Calculated properties

We ran DFT-LDA on InGa4Sb5 in Cm and found that its volume is 29 A^3/atom.